Simulation summary

- Ag2Cu2TiTe4 (I-42m), +0.75% biaxial strain in the (001) plane: DFT (PBEsol) volume 25.6 Å³/atom